Computed values

compound & system & method & remark & result \\
\hline
bcc Mo(110) / 4 atomic planes of W2N (fcc metal with ordered N in half of its octahedral holes)(001) / bcc Mo(110) junction & lowest layer named first, shared in-plane supercell holding 8:3:8 surface cells, peak strain 2.6%, angle between close-packed rows across the lower interface 8°, across the upper 8° & r²SCAN & this method missed its lab check; an idealized interface; a layer is distorted or partly rebuilt; a lower structure may exist & work of adhesion of the interface between the lower Mo and the W2N layer 4.78 J/m2 \\
the Al-terminated θ-CuAl2(110) / 3 atomic planes of N-terminated rock-salt TiN(111) / Al-terminated θ-CuAl2(110) junction & listed from the bottom up, matched at 7:19:7 surface cells, strained by up to 1.8%, each crystal's close-packed rows turned from the last one's by 10° then 10° & PBEsol & the same calculation in r2SCAN missed its lab check; an idealized interface; a layer is distorted or partly rebuilt; a lower structure may exist & work of adhesion at the upper TiN/CuAl2 interface 1.99 J/m2 \\